At the r2SCAN level, an O atom (bonded to 2 Ga and 1 Zn; 2.81 Å from the defect) at interstitial H (charge -1; as H on metal; nearest metals Zn at 1.8 Å, In at 1.9 Å, Ga at 2.6 Å, Zn at 2.7 Å and Ga at 3.4 Å) in amorphous InGaZnO4 with a low mass density of 5.53 g cm⁻³ (remark: such values missed their lab check; a learned potential made the glass; usually not the lowest form at this charge) shows an electric quadrupole coupling constant C_Q of the O-17 nucleus of 4.21 MHz and an asymmetry parameter η of the electric field gradient tensor of 0.51.